## Mo1 P4 Ta2 W1 (Cm), neutral P vacancy (VP) (next to 1 Mo, 2 Ta and 3 W), 24-atom cell, chemical potentials of the pure elements
LAK results
remark: doubtful: it includes the strain energy of another functional's geometry
energy of formation: 3.3 eV